Simulation summary

## calcium carbonate (CaCO3) in Pnma, no. 62, +1.6% biaxial strain in the (001) plane
SCAN results
mean electron effective mass: 1.36 m_e

## CaLuScTe2Se2 in P2/m, no. 10
DFT (PBE) results
remark: doubtful
mean electron effective mass: 0.35 m_e

## boron nitride (BN) in P63/mmc, no. 194, +0.5% biaxial strain in the (0001) plane
vdW-DF-C09 results
mean electron effective mass: 0.54 m_e

## Ba2BiTaO6 in Pmm2, no. 25
rev-vdW-DF2 results
mean electron effective mass: 1.25 m_e